Calculated properties

| Formula | Space group | Functional | Result | lab value |
|---|---|---|---|---|
| intermetallic Sc5RhPt2 | Pbam | DFT (r2SCAN) | interband contribution to ε2 at 3 eV 13; interband contribution to ε2 at 5 eV 9.1 | - |
| ThPtSi (thorium platinum silicide) | I4_1md | DFT (r2SCAN) | ħω_p 3.04 eV; r.m.s. Fermi speed 3.21 ×10⁵ m/s; figure of merit ρ0λ 18.6 ×10⁻¹⁶ Ω m²; ωp,min 2.19 eV; highest plasma frequency ωp in any direction 3.38 eV; ρ × λ (best axis) 15.6 ×10⁻¹⁶ Ω m² | - |
| intermetallic MgIr3 | Imm2 | DFT (r2SCAN) | bare intraband plasma frequency ħω_p 5.79 eV; lowest principal unscreened plasma frequency 3.84 eV; plasmonic FOM (−Re ε/Im ε) at 633 nm 0.20; solar absorptance of an opaque sample 33 %; visible light transmission (VLT) through a 10 nm film 14 %; hyperbolic spectral bandwidth Δ(ħω) 0.00 eV | - |
| ScIr4Ge2 (scandium iridium germanide) | P4_2/mnm | DFT (r2SCAN) | average imaginary part of the interband relative permittivity (800–2500 nm) 28 | - |
| Sr2Cu2PuS5 | C2/m | DFT (r2SCAN) | minimum Cu–S interatomic distance 2.30 Å; minimum Pu–S interatomic distance 2.68 Å; minimum Sr–S interatomic distance 2.96 Å | - |
| Ba2ScRhO6 | Fm-3m | DFT (r2SCAN) | local magnetic moment on Rh 0.88 Bohr magnetons; local magnetic moment on O 0.14 Bohr magnetons | - |
| intermetallic Ta6IrSn | Pm-3 | DFT (r2SCAN) | real dielectric function ε1(633 nm) -5.4; absorptive part ε2 of the complex permittivity for 633 nm light 41 | - |
| LiMnF5 (lithium manganese fluoride) | Pmmn | r2SCAN+U | mean-field critical temperature 37 K; Curie–Weiss θ -38 K | LiMnF5 (phase not stated): Curie-Weiss temperature = -10 K |